DFT results

C15 HfV2 [Fd-3m] by HSE06+D3 → spin moment per V atom 1.57 μB
hexagonal AlTi4N3 [P63/mmc] by revTPSS → elastic tensor component C33 383 GPa, elastic tensor component C44 170 GPa, elastic tensor component C66 158 GPa
cubic SiP2O7 [Pa-3] by r2SCAN0 → a 7.625 Å [expt.: a = 7.46 Å (cubic high-temperature form, X-ray powder diffraction)]
cubic OsTe2 [Pa-3] by revPBE+D3 → calculated bandgap 0.00 eV